Compound & Symmetry & Method & Remark & Heat of formation [eV/atom] \\
\hline
orthorhombic Bi$_2$SiO$_5$ & Cmc2$_1$ & PBEsol & - & -1.90 \\
trigonal HgCd$_2$S$_2$Te & P3m1 & PBEsol & - & -0.39 \\
tetragonal GaIr$_2$Sr$_2$Ge & P4mm & LDA & doubtful: it includes the strain energy of another functional's geometry & -0.56 \\
orthorhombic La$_2$OTe$_2$ & Ibam & r2SCAN & - & -2.55 \\
Y2TeS & R3m & HSE06 & doubtful: it includes the strain energy of another functional's geometry & -1.92 \\
tetragonal MgGaZnTa & I$\bar{4}$m2 & PBEsol & - & 0.12 \\
ZrV3Ru4 & P4/mmm & OFR2 & doubtful: it includes the strain energy of another functional's geometry & -0.29 \\
tetragonal PdMo$_4$Si$_5$ & P4/mmm & vdW-DF-C09 & doubtful: it includes the strain energy of another functional's geometry & -0.20 \\
trigonal Zn$_5$Hg$_3$S$_5$Se$_3$ & P3m1 & MS-PBEl & doubtful: it includes the strain energy of another functional's geometry & -0.44 \\
Ta3V3Se4 & Amm2 & vdW-DF3-opt1 & - & -0.50 \\
Hf3AuAl3Si2 & P-62m & TPSS & - & -0.54 \\
hexagonal PbZr$_3$ & P6$_3$/mmc & PET-OMAD-S (machine-learned potential) & - & -0.25 \\